FePd$_{6}$Au [P4/mmm, No. 123] / DFT-r2SCAN / mean Bader effective charge Q$_{B}$ of Fe 0.88 e / mean Bader effective charge Q$_{B}$ of Pd -0.11 e / mean Bader effective charge Q$_{B}$ of Au -0.19 e
CaSc4In5 [P4/mmm] / DFT-r2SCAN / mean Bader effective charge Q$_{B}$ of Ca 1.28 e / mean Bader effective charge Q$_{B}$ of Sc 1.33 e / mean Bader effective charge Q$_{B}$ of In -1.32 e
Zr$_{3}$In$_{7}$ [C2/m, No. 12] / DFT-r2SCAN / mean Bader effective charge Q$_{B}$ of Zr 1.08 e / mean Bader effective charge Q$_{B}$ of In -0.46 e
ScTaN2 [R3m] / DFT-r2SCAN / mean Bader effective charge Q$_{B}$ of Sc 1.79 e / mean Bader effective charge Q$_{B}$ of Ta 1.80 e / mean Bader effective charge Q$_{B}$ of N -1.79 e
CuZnAuO$_{4}$ [Imma, No. 74] / r²SCAN+U / mean Bader effective charge Q$_{B}$ of Cu 1.28 e / mean Bader effective charge Q$_{B}$ of Zn 1.39 e / mean Bader effective charge Q$_{B}$ of Au 1.21 e / mean Bader effective charge Q$_{B}$ of O -0.97 e
TaV [Cmcm] / DFT-r2SCAN / mean Bader effective charge Q$_{B}$ of Ta -0.06 e / mean Bader effective charge Q$_{B}$ of V 0.06 e
Na$_{2}$MnTiS$_{4}$ [P2/m, No. 10] / DFT-r2SCAN / mean Bader effective charge Q$_{B}$ of Na 0.86 e / mean Bader effective charge Q$_{B}$ of Mn 1.31 e / mean Bader effective charge Q$_{B}$ of Ti 1.87 e / mean Bader effective charge Q$_{B}$ of S -1.23 e
Sc2RuZn3 [P63/mmc] / DFT-r2SCAN / mean Bader effective charge Q$_{B}$ of Sc 1.49 e / mean Bader effective charge Q$_{B}$ of Ru -1.55 e / mean Bader effective charge Q$_{B}$ of Zn -0.47 e
Sc2Mg3Zn3 [R3m] / DFT-r2SCAN / mean Bader effective charge Q$_{B}$ of Sc 1.30 e / mean Bader effective charge Q$_{B}$ of Mg 1.29 e / mean Bader effective charge Q$_{B}$ of Zn -2.16 e
Fr$_{2}$Zn$_{3}$F$_{8}$ [C2/m, No. 12] / DFT-r2SCAN / mean Bader effective charge Q$_{B}$ of Fr 0.94 e / mean Bader effective charge Q$_{B}$ of Zn 1.50 e / mean Bader effective charge Q$_{B}$ of F -0.80 e
Ni$_{4}$Ge$_{3}$As$_{9}$ [Cm, No. 8] / DFT-r2SCAN / mean Bader effective charge Q$_{B}$ of Ni -0.02 e / mean Bader effective charge Q$_{B}$ of Ge 0.18 e / mean Bader effective charge Q$_{B}$ of As -0.05 e
Cs$_{2}$PuBr$_{2}$Cl$_{4}$ [I4/mmm, No. 139] / r²SCAN+U / mean Bader effective charge Q$_{B}$ of Cs 0.89 e / mean Bader effective charge Q$_{B}$ of Pu 2.21 e / mean Bader effective charge Q$_{B}$ of Br -0.63 e / mean Bader effective charge Q$_{B}$ of Cl -0.68 e
Rb$_{2}$KIrO$_{6}$ [Fm$\bar{3}$m, No. 225] / DFT-r2SCAN / mean Bader effective charge Q$_{B}$ of Rb 0.90 e / mean Bader effective charge Q$_{B}$ of K 0.86 e / mean Bader effective charge Q$_{B}$ of Ir 2.78 e / mean Bader effective charge Q$_{B}$ of O -0.90 e
Zr4AlC2Bi [P-6m2] / DFT-r2SCAN / mean Bader effective charge Q$_{B}$ of Zr 1.57 e / mean Bader effective charge Q$_{B}$ of Al -0.96 e / mean Bader effective charge Q$_{B}$ of C -2.22 e / mean Bader effective charge Q$_{B}$ of Bi -0.90 e
Ba$_{2}$CuUS$_{5}$ [Cmc2$_{1}$, No. 36] / r²SCAN+rVV10 / mean Bader effective charge Q$_{B}$ of Ba 1.47 e / mean Bader effective charge Q$_{B}$ of Cu 0.50 e / mean Bader effective charge Q$_{B}$ of U 2.12 e / mean Bader effective charge Q$_{B}$ of S -1.11 e
Mg(VO)$_{4}$(PO$_{4}$)$_{4}$ [P1, No. 1] / r²SCAN+U / mean Bader effective charge Q$_{B}$ of Mg 1.78 e / mean Bader effective charge Q$_{B}$ of V 2.33 e / mean Bader effective charge Q$_{B}$ of P 3.89 e / mean Bader effective charge Q$_{B}$ of O -1.33 e
Sc2HfNi9 [P63/mmc] / DFT-r2SCAN / mean Bader effective charge Q$_{B}$ of Sc 1.53 e / mean Bader effective charge Q$_{B}$ of Hf 1.70 e / mean Bader effective charge Q$_{B}$ of Ni -0.53 e
Ba$_{3}$GdTiS$_{6}$ [R$\bar{3}$c, No. 167] / r²SCAN+rVV10 / mean Bader effective charge Q$_{B}$ of Ba 1.48 e / mean Bader effective charge Q$_{B}$ of Gd 1.85 e / mean Bader effective charge Q$_{B}$ of Ti 1.73 e / mean Bader effective charge Q$_{B}$ of S -1.34 e
Co2Pt3 [I4/mmm] / DFT-r2SCAN / mean Bader effective charge Q$_{B}$ of Co 0.62 e / mean Bader effective charge Q$_{B}$ of Pt -0.41 e
Ba3WO5I2 [Cmcm] / DFT-r2SCAN / mean Bader effective charge Q$_{B}$ of Ba 1.58 e / mean Bader effective charge Q$_{B}$ of W 2.97 e / mean Bader effective charge Q$_{B}$ of O -1.24 e / mean Bader effective charge Q$_{B}$ of I -0.76 e
rhombohedral aluminum carbide [R$\bar{3}$m, No. 166] / DFT-r2SCAN / mean Bader effective charge Q$_{B}$ of Al 2.37 e / mean Bader effective charge Q$_{B}$ of C -3.16 e
Li$_{8}$SbS$_{6}$ [R$\bar{3}$, No. 148] / DFT-r2SCAN / mean Bader effective charge Q$_{B}$ of Li 0.89 e / mean Bader effective charge Q$_{B}$ of Sb 1.51 e / mean Bader effective charge Q$_{B}$ of S -1.43 e
SrCu$_{2}$Sb$_{2}$ [C2/m, No. 12] / DFT-r2SCAN / mean Bader effective charge Q$_{B}$ of Sr 1.43 e / mean Bader effective charge Q$_{B}$ of Cu -0.12 e / mean Bader effective charge Q$_{B}$ of Sb -0.59 e
Zr$_{2}$Pt$_{3}$Ga$_{5}$ [Cmc2$_{1}$, No. 36] / DFT-r2SCAN / mean Bader effective charge Q$_{B}$ of Zr 1.68 e / mean Bader effective charge Q$_{B}$ of Pt -1.68 e / mean Bader effective charge Q$_{B}$ of Ga 0.33 e